Computed values

Formula, Case, Theory, Remark, Result
NH2 on Ru(10-15) in the presence of preadsorbed Cp (1.8 × 10¹⁴ cm⁻²), 1.69 nm² surface supercell, r²SCAN+rVV10//rev-vdW-DF2, the same calculation in rev-vdW-DF2 missed its lab check on clean surfaces, formation energy (against NH3(g) and H2(g)) -1.20 eV
"CH2CCHNCH on θ-CuAl2(101), Al/Cu termination", -, r²SCAN+rVV10//rev-vdW-DF2, the same calculation in rev-vdW-DF2 missed its lab check, "formation energy (against CH4(g), NH3(g) and H2(g)) 6.06 eV"
cyclo[CH2CH2CH2CH2CH] adsorbed on Al-terminated Ni2Al3(10-11), -, rev-vdW-DF2, this method missed its lab check, formation energy (against CH4(g) and H2(g)) 2.99 eV
a-In-Ga-Zn-O (In:Ga:Zn = 1:3:2) containing an F_i defect, "site where it relaxes to a fluoride ion in the -1 charge state, F coordinated to Zn (1.95 Å) and Ga (1.98 Å), Fermi level at the CBM, relative to ½F2", HSE06 (relaxed in HSE06), a learned potential made the glass; not checked against measurements; one site in one model, formation energy (charge -1) -3.49 eV
COOH adsorbed on Rh(111) precovered with 1.3 hfac per nm², "1.57 nm² cell, hfac: hexafluoroacetylacetonate", r²SCAN+rVV10//rev-vdW-DF2, the same calculation in rev-vdW-DF2 missed its lab check on clean surfaces; the slab's lower magnetic state isn't used, "formation energy (against H2O(g), CH4(g) and H2(g)) 1.00 eV"
"CH2CHCH2* on Si-terminated RhSi(011) (MnP prototype, b < a < c) at a preadsorbed Si coverage of 15.2 nm⁻²", 1.58 nm² surface supercell, RPBE//rev-vdW-DF2, the same calculation in rev-vdW-DF2 missed its lab check on clean surfaces, formation energy (against CH4(g) and H2(g)) 2.98 eV; change in adsorption energy from the clean surface (positive if weaker) -0.08 eV
SiCl2OH adsorbate on Si-terminated Mo3Si(110) bearing 11.8 O atoms nm⁻², 1.35 nm² surface supercell, optB88-vdW//rev-vdW-DF2, the same calculation in rev-vdW-DF2 missed its lab check on clean surfaces; the surface itself rearranges; the layer rearranges into a lower form than its reference, "formation energy (against H2O(g), SiH4(g), HCl(g) and H2(g)) -3.10 eV; change in adsorption energy from the clean surface (positive if weaker) 0.74 eV"
SiH2I adsorbed on the Ru/Si-terminated (110) facet of RuSi with CsCl-type structure at an Cl precoverage of 7.2 per nm², 0.97 nm² surface supercell, optB88-vdW//rev-vdW-DF2, "the same calculation in rev-vdW-DF2 missed its lab check on clean surfaces; the surface itself rearranges; the layer rearranges into a higher form than its reference, and a lower one may exist", "formation energy (against SiH4(g), HI(g) and H2(g)) -1.53 eV; change in adsorption energy from the clean surface (positive if weaker) 0.74 eV"
tmm adsorbed on Al/Ru-terminated RuAl(110), tmm: trimethylenemethane, r²SCAN+rVV10//rev-vdW-DF2, the same calculation in rev-vdW-DF2 missed its lab check; the slab's lower magnetic state isn't used, formation energy (against CH4(g) and H2(g)) 3.02 eV
interstitial carbon close to the interface of nitridated SiO2 on the polar faces of 4H-SiC, "0.6 Å into the amorphous SiO2 from interface 2, the C face, (000-1), of 4H-SiC against nitrided SiO2, bonded to 1 C + 3 Si at charge +2, bonded to 1 C + 2 Si at charge -4, Fermi level at the VBM of 4H-SiC, against graphite", HISS, one site in one model; includes a wider rearrangement of the stack; its rebonding leaves an atom further out short of a bond; the defect moves or rebonds away from this site; not converged with the cell's size; not checked against measurements, formation energy (charge -3) 13.76 eV; formation energy (charge -4) 18.62 eV
"NH2NH* on PF3-precovered Mo(110), 3.6 PF3 nm⁻²", 1.12 nm² surface supercell, rev-vdW-DF2, this method missed its lab check on clean surfaces, formation energy (against NH3(g) and H2(g)) -0.77 eV; change in adsorption energy from the clean surface (positive if weaker) -0.39 eV
Si-terminated HfSi(210) (lattice constants b < c < a) with adsorbed SiFCH3, -, r²SCAN+rVV10//rev-vdW-DF2, the same calculation in rev-vdW-DF2 missed its lab check, "formation energy (against CH4(g), SiH4(g), HF(g) and H2(g)) -1.67 eV"
"H2O impurity (one molecule, intact or as two OH) in amorphous 1:1:2 In-Ga-Zn oxide", "at a site beside a void where it rests at charge 0 as two hydroxyls, with O bonded to Zn at 2.06 Å, Zn at 2.08 Å, In at 2.18 Å, and O bonded to Ga at 1.90 Å, Zn at 2.07 Å, Fermi level at the conduction band minimum, against water vapour", DD-PBE0, "a learned potential made the glass; not checked against measurements, and a related check on crystals missed; without dispersion; one site in one model", formation energy (charge 0) -1.52 eV
CH3CH(CH2)OH adsorbed on the Pt(111) surface, -, rev-vdW-DF2, this method missed its lab check, "formation energy (against CH4(g), H2O(g) and H2(g)) 1.75 eV"
"NH2NH* on NH-precovered Ir(211), 9.1 NH nm⁻²", 1.09 nm² surface supercell, rev-vdW-DF2, "this method missed its lab check on clean surfaces; the layer rearranges into a higher form than its reference, and a lower one may exist", formation energy (against NH3(g) and H2(g)) 1.34 eV; change in adsorption energy from the clean surface (positive if weaker) 1.29 eV
NH surface species on a NiAl(100) slab with aluminum termination, -, rev-vdW-DF2, this method missed its lab check, formation energy (against NH3(g) and H2(g)) -0.92 eV
a Ge vacancy near the interface of Al2O3 on Ge(001), "3.3 Å into the Ge from interface 1, the upper (001) face of Ge against Al2O3, at a site bonded to 4 Ge, Fermi level at the VBM of Ge, against Ge", r2SCAN, one site in one model; includes a wider rearrangement of the stack; its rebonding leaves an atom further out short of a bond; not converged with the cell's size; not checked against measurements, formation energy (charge 0) 1.68 eV
interstitial O near the Si(001)/HfO2 interface, "0.5 Å into the amorphous HfO2 from interface 1, the upper (001) face of Si against HfO2, bonded to 1 Hf + 2 Si at charge 0, bonded to 1 Hf + 1 Si at charge -2, Fermi level at the VBM of Si, against O2 molecules", r2SCAN, one site in one model; its rebonding leaves an atom further out short of a bond; not converged with the cell's size; not checked against measurements, formation energy (charge -1) -0.97 eV
vacant O site near the boundary between non-crystalline La2O3 and non-crystalline SiO2, "interface 2, depth 3.3 Å into a-SiO2, first shell of 2 Si, Fermi energy at the a-La2O3 VBM, molecular O2 as reference", r2SCAN, one site in one model; not checked against measurements, formation energy (charge +1) 5.20 eV; formation energy (charge 0) 5.22 eV
near-interfacial O vacancy in the Al2O3/InP(001) heterostructure (In-terminated substrate), "3.3 Å into the amorphous Al2O3 from interface 2, the lower cation-terminated (001) face of InP against Al2O3, at a site bonded to 3 Al, Fermi level at the VBM of InP, against O2 molecules", r2SCAN, one site in one model; not checked against measurements, formation energy (charge +1) 6.00 eV; formation energy (charge 0) 6.75 eV
vacant Ge site near the interface between a SiO2 layer and the underlying Si0.5Ge0.5(001) held at the in-plane lattice constant of Si, "EF at the VBM of Si0.5Ge0.5, vs. Ge, 2.0 Å into the Si0.5Ge0.5 from interface 2, site bonded to 1 Ge + 3 Si", HSE06, one site in one model; the defect moves or rebonds away from this site; its rebonding leaves an atom further out short of a bond; not converged with the cell's size; not checked against measurements, formation energy (charge -3) 4.69 eV
N on O's site near the interface of amorphous HfO2 on amorphous SiO2, "1.3 Å into the amorphous HfO2 from interface 1, at a site bonded to 3 Hf, Fermi level at the VBM of amorphous HfO2, against N2 molecules and O2 molecules", r2SCAN, one site in one model; includes a wider rearrangement of the stack; an unsure charge correction; not checked against measurements, formation energy (charge +3) 1.93 eV
an N vacancy near the interface of Si3N4 on the polar faces of Al0.25Ga0.75N, "5.5 Å into the amorphous Si3N4 from interface 1, the metal face, (0001), of Al0.25Ga0.75N against Si3N4, at a site bonded to 3 Si, Fermi level at the VBM of Al0.25Ga0.75N, against N2 molecules", r2SCAN, one site in one model; the defect moves or rebonds away from this site; not checked against measurements, formation energy (charge +1) 0.24 eV; formation energy (charge 0) 2.79 eV; formation energy (charge -1) 4.21 eV
CNH adsorbed on Si-terminated IrSi(011) (axes b < a < c) precovered with 15.3 Si per nm², 1.57 nm² cell, rev-vdW-DF2, this method missed its lab check on clean surfaces; the surface itself rearranges; an adsorbed state may be short-lived; the layer is metastable, "formation energy (against CH4(g), NH3(g) and H2(g)) 1.77 eV; change in adsorption energy from the clean surface (positive if weaker) 0.13 eV"
CH3C(CH)O* on Co/Si-terminated CoSi2(110), -, r²SCAN+rVV10//rev-vdW-DF2, the same calculation in rev-vdW-DF2 missed its lab check, "formation energy (against CH4(g), H2O(g) and H2(g)) 2.23 eV"
CH3O adsorbate on Al-terminated Al3Ta(110) bearing 10.8 O atoms nm⁻², 1.4 nm² surface supercell, rev-vdW-DF2, this method missed its lab check on clean surfaces; the surface itself rearranges; the layer rearranges into a lower form than its reference; the layer has a lower arrangement that the search missed, "formation energy (against CH4(g), H2O(g) and H2(g)) -1.55 eV; change in adsorption energy from the clean surface (positive if weaker) -1.11 eV"
self-trapped holes (a peroxide at charge +2) in amorphous InGaZnO4 of low density (5.53 g/cm³), "localized within a few Å of a VBM O site, initially bonded to Ga (1.95 Å), Zn (1.97 Å), Zn (2.04 Å) and Zn (2.08 Å), EF = E_CBM, vs. the perfect film", HSE06, "a learned potential made the glass; not checked against measurements, and a related check on crystals missed; one site in one model", formation energy (charge +2) 2.61 eV
Hf(CH3)Cp2 adsorbed on Hf/N-terminated HfN(100), -, rev-vdW-DF2, this method missed its lab check, "formation energy (against Hf(s), CH4(g) and H2(g)) 9.11 eV"
Sn substituting for Ga near the a-Al2O3/a-InGa3Zn2O8 interface, "1.1 Å into the amorphous InGa3Zn2O8 from interface 1, at a site bonded to 4 O, Fermi level at the VBM of amorphous InGa3Zn2O8, against grey Sn and α-Ga", r2SCAN, one site in one model; not checked against measurements, formation energy (charge +1) -0.64 eV
"C adatom on Si-precovered (15.6 per nm²), Si-terminated NiSi2(111)", 1.15 nm² surface supercell, optB88-vdW//rev-vdW-DF2, the same calculation in rev-vdW-DF2 missed its lab check on clean surfaces; the surface itself rearranges; an adsorbed state may be short-lived, formation energy (against CH4(g) and H2(g)) 2.88 eV; change in adsorption energy from the clean surface (positive if weaker) -0.18 eV
an O vacancy in amorphous In-W-Zn oxide (In:W:Zn = 3:1:2), "mean over 3 sites with 2 In around the O site, Fermi level at the conduction band minimum, against ½O2", HSE06, "a learned potential made the glass; not checked against measurements; single trapped electrons weren't searched, and may be lower in hybrids; some of its traps are shallow in r2SCAN, and may ionise in a larger cell; at some sites another trap is over 1 eV lower", formation energy (charge 0) 3.69 eV
W* on Si-terminated tetragonal WSi2(112) with additional Si preadsorbed at a coverage of 12.1 nm⁻², 1.24 nm² surface supercell, RPBE//rev-vdW-DF2, "the same calculation in rev-vdW-DF2 missed its lab check on clean surfaces; the surface itself rearranges; the layer rearranges into a higher form than its reference, and a lower one may exist", formation energy (against W(s)) 0.15 eV; change in adsorption energy from the clean surface (positive if weaker) -1.15 eV